{"compound": "Mg2PtTe", "space_group": "R-3m", "method": "r2SCAN+rVV10", "E_form [eV/atom]": -0.50}
{"compound": "Pt13Cu2Zn5", "space_group": "P4/mmm", "method": "r²SCAN", "E_form [eV/atom]": -0.36}
{"compound": "LiCaRu4As4", "space_group": "P4mm", "method": "r²SCAN", "E_form [eV/atom]": -0.43}
{"compound": "MgCl2", "space_group": "R-3m, No. 166", "method": "HSE06+D3", "E_form [eV/atom]": -2.13, "observed": "formation enthalpy = -641.62 kJ/mol, or -2.2166 eV/atom (chloromagnesite, 298 K)"}
{"compound": "Al4ThLa", "space_group": "P6/mmm, No. 191", "method": "r²SCAN", "E_form [eV/atom]": -0.51}
{"compound": "NdRh2P2", "space_group": "P4/nmm", "method": "r²SCAN", "E_form [eV/atom]": -1.22}
{"compound": "TlMg", "space_group": "R-3m, No. 166", "method": "r²SCAN", "E_form [eV/atom]": 0.03, "observed": "TlMg (Pm-3m): formation enthalpy = -12 kcal/mol (298 K)"}
{"compound": "RuB", "space_group": "P6_3/mmc, No. 194", "method": "PBE", "E_form [eV/atom]": -0.16}